Simulation summary

With SevenNet-l3i5 (machine-learned potential), we obtain for monoclinic Sc$_{2}$Zn$_{2}$AlInO$_{8}$ in Cm (remark: doubtful: the cell and its end members may not have kept one structure) an energy of mixing from ScZnInO4 and ScZnAlO4 in the R3m structure of -11.00 meV/atom.